1. bixbyite indium oxide [Ia$\bar{3}$, no. 206], Zn–Zn defect pair (ZnIn–ZnIn), charge -1, spin 1/2, on the In site with 6 O at a mean 2.18 Å and the In site with 6 O at a mean 2.19 Å, about C1 symmetry, nucleus: In with 6 O at 2.14 to 2.21 Å, 3.97 Å from the atom with the most spin: PBEsol on HSE06 geometries (remark: this charge is never the stable one) ¹¹⁵In nuclear quadrupole coupling constant 158 MHz, ∫(ρ↑ − ρ↓) dV over the atom's Voronoi cell 0.001 electrons